| Formula | System | Method | Remark | Result |
|---|---|---|---|---|
| amorphous Si2N2O with NH2 (1.7 nm⁻²), OH (3.4 nm⁻²) and NH (3.4 nm⁻²), after adsorption of HCl at 5.1 nm⁻² | A = 1.18 nm² per surface cell | r²SCAN+rVV10 | a rebuilt layer, which a real surface needn't reach; one patch of a glass that a learned potential made; the starting surface has a lower form | highest occupied level of the slab's upper half (relative to vacuum) -6.79 eV; lowest unoccupied level of the slab's upper half (relative to vacuum) -1.79 eV |
| amorphous In-Zn-O with In:Zn = 1:5 | Zn atom (bonded to 4 O; 3.32 Å from the defect) at an O vacancy (charge +2; the missing O was bonded to 1 In and 3 Zn; nearest metals Zn at 2.2 Å, In at 2.3 Å, Zn at 2.3 Å, Zn at 2.5 Å and Zn at 3.3 Å) | LAK on r²SCAN geometries | such values missed their lab check; a learned potential made the glass | quadrupole coupling C_Q of ⁶⁷Zn 20.2 MHz |
| gas-phase dissociation ScEt2(NH2)⁺ → ScEt(NH2) + C2H5⁺ | - | ωB97M-V//ωB97X-D3(BJ) | not checked against measurements | dissociation energy at 0 K 3.60 eV |
| an adlayer of CN on Al-terminated D023-ZrAl3(110) | 1.47 nm² cell | RPBE//rev-vdW-DF2 | not checked against measurements | mean formation energy per adsorbate (0.7 per nm², against CH4(g), NH3(g) and H2(g)) 2.33 eV; mean formation energy per adsorbate (2.7 per nm², against CH4(g), NH3(g) and H2(g)) 2.59 eV |
| α-cristobalite SiO2(101) slab terminated by 2.4 Me3SiO and 2.4 OH groups per nm² of surface | Si atom (in SiH2; bonded to 2 H, and to C and Si of the surface) of reacted SiH2 (turned into CH5Si (with CH3 from the slab, on Si)), adsorbed at a surface density of 0.61 × 10¹⁴ per cm² | r²SCAN ΔSCF on r²SCAN+rVV10 geometries | its lab check passed, but had no case like this; one of several forms of this termination; other products may be lower | core-level Si 2p3/2 binding energy (from the vacuum level of the adsorbate-free surface, calibrated to one measured line) 104.77 eV; core-level Si 2p3/2 binding-energy shift (relative to the substrate's own line) -3.08 eV; initial-state part of the Si 2p3/2 shift (relative to the substrate's own line) -2.44 eV; final-state (screening) part of the Si 2p3/2 shift (relative to the substrate's own line) -0.64 eV |
| Ru(C2H5)Cl(CO)3(a) → RuCl(CO)3(a) + C2H5(a), RuAl(110), Al/Ru termination | - | r²SCAN+rVV10//rev-vdW-DF2 | the same calculation in rev-vdW-DF2 missed its lab check; a ligand is bound by another atom than usual; the slab's lower magnetic state isn't used | activation barrier from the adsorbed reactant 1.74 eV |
| a-InGaZnO (In:Ga:Zn = 2:1:3) | nearest metal to an H on metal at interstitial H (charge -1) | DFT-r2SCAN | such values missed their lab check; a learned potential made the glass; some sites include a lasting rearrangement of the glass; most sites probably have a lower form | size of the quadrupole coupling C_Q of ⁷¹Ga (mean over 5 sites where that is Ga) 14.7 MHz; size of the quadrupole coupling C_Q of ⁷¹Ga (lowest of 5 sites where that is Ga) 8.6 MHz; size of the quadrupole coupling C_Q of ⁷¹Ga (highest of 5 sites where that is Ga) 25.9 MHz; scatter (1σ) of the size of the quadrupole coupling C_Q of ⁷¹Ga (over 5 sites where that is Ga) 7.0 MHz |
| SiGe etching by aqueous OH⁻ plus N(CH3)4⁺ (cluster SiH(GeH3)2-GeH3, Si-Ge bond broken) | with 3 extra water molecules treated explicitly, 1 mol L⁻¹ preassembled etchant, via an associative pathway | ωB97M-V/SMD//B3LYP-D4 | this method missed its lab check; ωB97M-V's barriers for Ge and SiGe are far above those from measured etch rates | gas-phase electronic part of the Gibbs energy barrier at 25 °C -97.5 kJ/mol; continuum solvation part of the Gibbs energy barrier at 25 °C 76.7 kJ/mol; zero-point part of the Gibbs energy barrier at 25 °C 8.7 kJ/mol; thermal enthalpy part of the Gibbs energy barrier at 25 °C -0.9 kJ/mol; entropic (-TΔS) part of the Gibbs energy barrier at 25 °C 60.2 kJ/mol |
| Zr-doped Rh Σ5 (210)[001] symmetric tilt grain boundary (fcc) | Rh substitutional site, 1.8 Å off the boundary plane, 1 solute/0.81 nm² | DFT-r2SCAN | this method missed its lab check | segregation energy from a substitutional site in bulk Rh (negative if bound) -0.63 eV |
| Sc-doped polar orthorhombic Hf0.5Zr0.5O2 (Pca2₁) with Sc on 12.5% of cation sites and charge-compensating vacancies on 3.12% of O sites | (001) film, -2% biaxial strain, one Hf14Zr14Sc4O62 SQS, lowest-barrier unconstrained switching path found, 32 f.u. | r²SCAN+rVV10 | the polar phase is strongly distorted | volume per cation site (at the transition state) 32.42 Å³; calculated band gap (at the transition state) 4.25 eV |
| amorphous InGaZnO4 of low density (4.75 g/cm³) | O atom (bonded to 1 In and 2 Ga; 3.39 Å from the defect) at an O vacancy (charge +2; the missing O was bonded to 3 In and 1 Ga; nearest metals In at 2.0 Å, In at 2.2 Å, Ga at 2.4 Å, In at 2.8 Å and Zn at 3.6 Å) | DFT-r2SCAN | not checked against measurements; a learned potential made the glass; includes a lasting rearrangement of the glass; without the cell's charged background, about 0.2 eV higher per unit of positive charge; with the core hole its sign may differ | initial-state O 1s binding-energy shift (relative to its element's mean in the defect-free film) -0.08 eV; initial-state O 1s binding-energy shift (relative to the same atom without the defect) 0.05 eV |
| amorphous In-Ga oxide (In:Ga = 1:2) | O atom (bonded to 3 Ga; 3.04 Å from the defect) at an O vacancy (charge 0; the missing O was bonded to 1 In and 2 Ga; nearest metals Ga at 1.5 Å, In at 1.9 Å, Ga at 2.4 Å, In at 3.2 Å and Ga at 3.6 Å) | DFT-r2SCAN | not checked against measurements; a learned potential made the glass; with the core hole its sign may differ | initial-state O 1s binding-energy shift (relative to its element's mean in the defect-free film) -0.28 eV; initial-state O 1s binding-energy shift (relative to the same atom without the defect) -0.13 eV |
| CHCHCH adsorbed on Pt(111) | - | rev-vdW-DF2 | - | shortest bond from adsorbate C to surface Pt 2.01 Å; C-H bond length within the adsorbate 1.10 Å; longest C-C bond length within the adsorbate 1.46 Å |
| monoclinic Ga2O3 | Fe substitutional on Ga, octahedrally coordinated Ga site, +1 charge state, spin with 2 unpaired electrons, without carrier scattering, 1e20 cm⁻³ defects, averaged over crystal directions | PBEsol (partly with r²SCAN force constants) + T-matrix and Boltzmann transport | the same calculation in r2SCAN missed its lab check on dopants that give free carriers; leaves out scattering by the defect's spin or reorientation; the change in the bonds probably reaches beyond the atoms calculated; sensitive to a small gap between the defect's levels | lattice thermal conductivity at 300 K (with only the defect's mass change) 16.9 W/(m K) |
| F-doped silicon oxide (SiOF) with 7 at.% F (amorphous Si36F8O68 model) | reaction Si-O + HBr → Si-Br + H-O of one molecule with one Si-O bond, one bond picked for low TS energy, r = 1.62 Å, attacked Si coordination: 1 F + 3 O, leaving O coordination: 2 Si, angle at leaving atom: 122° | PBE0-D3(BJ) on r²SCAN+rVV10 geometries | the same calculation in r2SCAN+rVV10 missed its lab check on reaction energies; the glass is a bond-switching model; the attacked bond doesn't fully break | reaction energy (from the free gas and the empty glass, negative if favourable) 0.50 eV |
| gas-phase protonolysis TS for NbClF4 + HCl → NbCl2F3 + HF | singlet-state reaction | ωB97X-D3(BJ) | - | magnitude of the imaginary frequency 649 cm-1; total Hirshfeld charge on the first reactant's atoms 0.00 e |